Simulation summary

polar orthorhombic HfO2 (Pca2₁) with N on 3.12% of anion sites, charge-compensated by vacancies on 1.56% of O sites, (111) thin film, ε_biaxial = +2%, Hf32O61N2 supercell, coherent switching by interchange of the polar and spacer layers; r2SCAN+rVV10 (remark: another path to the same state is lower); transition-state cell volume normalised by the number of cation sites: 35.39 Å^3; computed band gap (at the transition state): 3.6 eV